{"formula": "(2×1) Ge(100) with one hydrogen atom chemisorbed on each atom of the surface dimers", "case": "etch step (*Ge)2(*GeH)GeCl + HCl(g) → (*Ge)2GeCl2 + *GeH2 (HCl breaking the Ge-Ge dimer bond), simulation cell of 1.28 nm²", "xc": "transition-state theory on r²SCAN+rVV10", "remark": "this method missed its lab check on barriers", "log10 of the rate of passage through the TS in s⁻¹ per free site from the gas-phase reactant at 1 Torr and 25 °C": -16.9, "log10 of the rate of passage through the TS in s⁻¹ per free site from the gas-phase reactant at 1 Torr and 250 °C": -8.3, "log10 of the rate of passage through the TS in s⁻¹ per free site from the gas-phase reactant at 1 Torr and 600 °C": -3.6, "log10(k/s⁻¹) for barrier crossing from the adsorbed state at 25 °C": -11.7, "log10(k/s⁻¹) for barrier crossing from the adsorbed state at 250 °C": -1.4, "log10(k/s⁻¹) for barrier crossing from the adsorbed state at 600 °C": 4.1}
{"formula": "amorphous SiO2 surface with an F coverage of 4.1 nm⁻²", "case": "ligand transfer F* + HBr → Br* + HF, which hands Br to a top Si atom (originally bonded to 3 O and 1 F), surface area of 1.45 nm² per cell", "xc": "transition-state theory on r²SCAN+rVV10", "remark": "this method missed its lab check on barriers; one patch of a glass that a learned potential made; the surface is metastable, as it has a lower form", "lg(r/s⁻¹) per free surface site at 150 °C, starting from the gas at a pressure of 1 Torr": -16.4, "lg(r/s⁻¹) per free surface site at 250 °C, starting from the gas at a pressure of 1 Torr": -12.8, "lg(r/s⁻¹) per free surface site at 350 °C, starting from the gas at a pressure of 1 Torr": -10.3, "log10(k/s⁻¹) from the adsorbed state at 150 °C": -11.0, "log10(k/s⁻¹) from the adsorbed state at 250 °C": -6.7, "log10(k/s⁻¹) from the adsorbed state at 350 °C": -3.8}
{"formula": "β-Si3N4(0001) with NH2 at 6.0 × 10¹⁴ cm⁻² and NH at 6.0 × 10¹⁴ cm⁻²", "case": "reaction N-SiH2(NHtBu)* + N → N-SiH(NHtBu)* + NH (hydrogen abstraction by a radical; following N-H* + SiH2(NHtBu)2 → N-SiH2(NHtBu)* + tBuNH2; the grafted Si is bonded to one NH of the surface), in-plane supercell area of 1.50 nm²", "xc": "transition-state theory on r²SCAN+rVV10", "remark": "not checked against measurements", "lg(r/s⁻¹) per vacant site for reaction from the gas phase at 100 °C and 1 Torr": 2.3, "lg(r/s⁻¹) per vacant site for reaction from the gas phase at 200 °C and 1 Torr": 2.9, "lg(r/s⁻¹) per vacant site for reaction from the gas phase at 300 °C and 1 Torr": 3.3, "lg(r/s⁻¹) per vacant site for reaction from the gas phase at 400 °C and 1 Torr": 3.6, "log10(k/s⁻¹) from the adsorbed state at 100 °C": 7.8, "log10(k/s⁻¹) from the adsorbed state at 200 °C": 8.8}